Calculated properties

tetragonal ordered PbSe0.5Te0.5 in P4/nmm / rev-vdW-DF2 / calculated density: 8.047 g cm⁻³ / mean nearest-neighbor separation: 3.099 angstrom / cell parameter a: 4.492 angstrom / lattice constant c: 12.70 angstrom / Pb-site bond distance averaged over the first neighbor shell: 3.168 angstrom
Sc3GaAl2N6 in Cm, +1.6% uniaxial strain along [001] / r²SCAN / volume per atom: 12.3 Å³ per atom